crystal & space group & case & theory & remark & result \\
\hline
tetragonal CoSn2 (cobalt distannide) & I4/mcm & nickel at the cobalt position (NiCo), 1 in 8 & LDA & - & density of states within about 0.4 eV of the Fermi level 0.559 states/eV per atom \\
hexagonal U2Ni12P7 & P-6 & hafnium at the uranium position (HfU) (18-fold site), 1 in 4 & PBEsol & doubtful & density of states within about 0.4 eV of the Fermi level 0.906 states/eV per atom; net spin moment of the cell 5.44 μB; largest spin moment on one atom 1.565 μB \\
monoclinic GeSiC3 & Cm & neutral germanium on the silicon site (GeSi), 50-atom cell & r2SCAN & - & mean outward shift of the defect site's first shell of neighbours 0.072 Å; largest shift of a host atom 0.094 Å \\
rhombohedral K4CdBi2 & R-3m & - & r2SCAN & - & electron effective mass 0.20 electron masses \\
tetragonal Sr4PtAg & P4/mmm & - & PBEsol & - & density of states within about 0.4 eV of the Fermi level 0.645 states/eV per atom \\
orthorhombic SrCa2WN4 & Pmn2_1 & barium at the strontium position (BaSr), 1 in 4 & LDA & doubtful: it includes the strain energy of another functional's geometry & substitution energy 0.3 eV \\
MgSn4ZnO6 & Cm & - & HISS & - & calculated smallest direct gap 1.888 eV; hole mass (harmonic mean over directions) 0.564 m_e \\
tetragonal NaBeP & P4/nmm & (100) surface, 11.2 Å film & r2SCAN & - & electron affinity 2.0 eV \\